Q: What does r2SCAN+U give for VFeF5 [#136]?
A: The maximum on-site magnetic moment is 3.44 μ_B, the saturation magnetisation μ_0M_s is 0.00 T and the FM stabilisation energy against the most favourable competing order is -13 meV per magnetic atom.

Task: estimate the r2SCAN meta-GGA result for Sr8Ti7VN16 [P4mm].
Answer: maximum on-site magnetic moment 0.55 μ_B, saturation magnetisation μ_0M_s 0.00 T, absolute spin polarisation at the Fermi level 0.00 % and FM stabilisation energy against the most favourable competing order -35 meV per magnetic atom